DFT results

LDA predicts that tetragonal Sc4In2GaN7 [I4mm, tetragonal] (+2.4% uniaxial strain along [001]) (remark: doubtful: the gap is so narrow that the bands may be crossed or inverted) has a calculated minimum direct energy gap of 0.249 eV. HSE06+D3 gives tetragonal ruthenium(VIII) oxide [I-42m, tetragonal] an elastic constant C33 of 16.29 GPa, an elastic constant C44 of 6.99 GPa and a Voigt-Reuss-Hill Poisson ratio ν_VRH of 0.236.